Simulation summary

[rev-vdW-DF2] CHOH adsorbed on Mo(110) precovered with 1.1 PhMe per nm², cell cross-section 1.75 nm^2 (remark: this method missed its lab check on clean surfaces; an adsorbed state may be short-lived; the clean surface's cell may differ in width): change in adsorption energy relative to the clean surface (positive = weaker binding) = 0.12 eV
[r2SCAN+rVV10//rev-vdW-DF2] Rh(CH2CHCH2)3 adsorbed on Rh(211) precovered with 2.2 CH2CHCH2 per nm², 1.78 nm² cell (remark: the same calculation in rev-vdW-DF2 missed its lab check on clean surfaces; an adsorbed state may be short-lived; it may split as it lands; the slab's lower magnetic state isn't used): change in adsorption energy relative to the clean surface (positive = weaker binding) = 2.20 eV
[r2SCAN+rVV10//rev-vdW-DF2] HCOO adsorbed on Ru(0001) precovered with 3.1 Me-amd per nm², 1.59 nm² cell, Me-amd: N,N'-dimethylacetamidinate (remark: the same calculation in rev-vdW-DF2 missed its lab check on clean surfaces; the clean surface's cell may differ in width): change in adsorption energy relative to the clean surface (positive = weaker binding) = 0.18 eV
[optB88-vdW//rev-vdW-DF2] COOH on (211)-oriented iridium with a preadsorbed MeCp density of 1.6 × 10¹⁴ cm⁻², cell cross-section 1.82 nm^2 (remark: the same calculation in rev-vdW-DF2 missed its lab check on clean surfaces; the clean surface's cell may differ in width): change in adsorption energy relative to the clean surface (positive = weaker binding) = -0.03 eV